DFT results

monoclinic ZrO2 in P21/c, Ni on Zr's site, charge 0, spin 1, about C1 symmetry, nucleus: O with 1 Ni at 2.18 Å and 2 Zr at 2.25 to 2.28 Å, 2.18 Å from the atom with the most spin
functional: HSE06 hybrid DFT
remark: a lower, rearranged state exists
¹⁷O A-tensor eigenvalue of smallest magnitude: 10.2 MHz
¹⁷O principal hyperfine coupling constant (middle by magnitude): 26.0 MHz
¹⁷O principal hyperfine coupling constant (largest in magnitude): -173 MHz
core spin-polarisation contribution to A$_{iso}$(¹⁷O): 60.2 MHz

alpha-Al$_{2}$O$_{3}$ in R-3c, rhombohedral, interstitial Rh atom (Rh$_{\mathrm{i}}$), charge +2, spin 1/2, about Ci symmetry, nucleus: O with 4 Al at 1.88 to 2.08 Å and 1 Rh at 2.16 Å, 2.16 Å from the atom with the most spin, mean of 2 alike
functional: HSE06 hybrid DFT
¹⁷O A-tensor eigenvalue of smallest magnitude: -62.9 MHz
¹⁷O principal hyperfine coupling constant (middle by magnitude): -63.2 MHz
¹⁷O principal hyperfine coupling constant (largest in magnitude): -126 MHz
core spin-polarisation contribution to A$_{iso}$(¹⁷O): 16.5 MHz

monoclinic HfO2 in P21/c, N on O's site next to Sc on Hf's site, charge -1, spin 1/2, on the O site with 4 Hf at a mean 2.20 Å, about C1 symmetry, nucleus: O with 3 Hf at 2.04 to 2.16 Å, 2.78 Å from the atom with the most spin
functional: HSE06 hybrid DFT
remark: this charge is never the stable one
¹⁷O A-tensor eigenvalue of smallest magnitude: -3.25 MHz
¹⁷O principal hyperfine coupling constant (middle by magnitude): -3.40 MHz
¹⁷O principal hyperfine coupling constant (largest in magnitude): -20.1 MHz
core spin-polarisation contribution to A$_{iso}$(¹⁷O): 4.44 MHz

zircon-type HfO$_{4}$Si, Ti–vacancy complex (Ti$_{\mathrm{Hf}}$–Va$_{\mathrm{Si}}$), charge -3, spin 1/2, about Cs symmetry, nucleus: O with 2 Hf at 1.92 to 1.97 Å, 2.6 Å from the atom with the most spin
functional: HSE06 hybrid DFT
¹⁷O A-tensor eigenvalue of smallest magnitude: -4.76 MHz
¹⁷O principal hyperfine coupling constant (middle by magnitude): -5.10 MHz
¹⁷O principal hyperfine coupling constant (largest in magnitude): -14.9 MHz
core spin-polarisation contribution to A$_{iso}$(¹⁷O): 2.33 MHz

β-Ga2O3 in C2/m, Ca on Ga's site, charge +1, spin 1, on the Ga site with 6 O at a mean 2.00 Å, about C1 symmetry, nucleus: O with 2 Ga at 1.88 Å and 1 Ca at 2.24 Å, 3.45 Å from the atom with the most spin
functional: HSE06 hybrid DFT
¹⁷O A-tensor eigenvalue of smallest magnitude: 4.71 MHz
¹⁷O principal hyperfine coupling constant (middle by magnitude): 5.48 MHz
¹⁷O principal hyperfine coupling constant (largest in magnitude): -131 MHz
core spin-polarisation contribution to A$_{iso}$(¹⁷O): 38.6 MHz

ordered Hf$_{0.5}$Zr$_{0.5}$O$_{2}$ in Pc, monoclinic, Al–Y complex (Al$_{\mathrm{Zr}}$–Y$_{\mathrm{Hf}}$), polar orthorhombic phase, Hf and Zr in alternate (001) planes, charge -1, spin 1/2, about C1 symmetry, nucleus: O with 2 Zr at 2.02 to 2.26 Å and 1 Hf at 2.14 Å, 2.59 Å from the atom with the most spin
functional: HSE06 hybrid DFT
remark: this charge is never the stable one
¹⁷O A-tensor eigenvalue of smallest magnitude: -1.72 MHz
¹⁷O principal hyperfine coupling constant (middle by magnitude): -2.04 MHz
¹⁷O principal hyperfine coupling constant (largest in magnitude): -39.6 MHz
core spin-polarisation contribution to A$_{iso}$(¹⁷O): 10.6 MHz

α-quartz SiO2 in P3221, Hf on Si's site next to Zr on Si's site, charge -1, spin 1/2, about C1 symmetry, nucleus: O with 2 Si at 1.61 to 1.62 Å, 3.58 Å from the atom with the most spin
functional: HSE06 hybrid DFT
remark: a lower, rearranged state exists
¹⁷O A-tensor eigenvalue of smallest magnitude: -13.0 MHz
¹⁷O principal hyperfine coupling constant (middle by magnitude): -13.1 MHz
¹⁷O principal hyperfine coupling constant (largest in magnitude): -16.3 MHz
core spin-polarisation contribution to A$_{iso}$(¹⁷O): 0.44 MHz

bixbyite In$_{2}$O$_{3}$ in Ia-3, cubic, C–Ti complex (C$_{\mathrm{O}}$–Ti$_{\mathrm{In}}$), charge +2, spin 1/2, on the In site with 6 O at a mean 2.19 Å, about C1 symmetry, nucleus: O with 1 C at 1.37 Å and 1 Ti at 2.00 Å, 1.37 Å from the atom with the most spin
functional: HSE06 hybrid DFT
¹⁷O A-tensor eigenvalue of smallest magnitude: 8.49 MHz
¹⁷O principal hyperfine coupling constant (middle by magnitude): 11.7 MHz
¹⁷O principal hyperfine coupling constant (largest in magnitude): -80.6 MHz
core spin-polarisation contribution to A$_{iso}$(¹⁷O): 25.7 MHz

rock-salt MgO, Zr atom occupying a Mg lattice site (Zr$_{\mathrm{Mg}}$), charge +1, spin 1/2, about D4h symmetry, nucleus: O with 1 Zr at 2.10 Å and 5 Mg at 2.13 to 2.17 Å, 2.1 Å from the atom with the most spin, mean of 2 alike
functional: HSE06 hybrid DFT
¹⁷O A-tensor eigenvalue of smallest magnitude: 0.53 MHz
¹⁷O principal hyperfine coupling constant (middle by magnitude): 2.50 MHz
¹⁷O principal hyperfine coupling constant (largest in magnitude): 2.50 MHz
core spin-polarisation contribution to A$_{iso}$(¹⁷O): -1.29 MHz